{"formula": "Mg3ZnO4", "sg": "Pm-3m", "xc": "GGA-PBE", "calculated density [g/cm³]": 4.307, "average nearest-neighbour interatomic distance [Å]": 2.136, "unit cell dimension a [Å]": 4.273, "average distance from Zn to its 6 nearest neighbors [Å]": 2.136, "average distance from Mg to its 6 nearest neighbors [Å]": 2.136}